DFT results

- fergusonite NbO$_4$Y in C2/c: r2SCAN mean distance from Nb to its 4 nearest neighbours 1.886 Å
- monoclinic ordered YTa$_{0.5}$Nb$_{0.5}$O$_4$ in P2: PBE mean distance from Nb to its 4 nearest neighbours 1.926 Å, mean distance from Ta to its 4 nearest neighbours 1.931 Å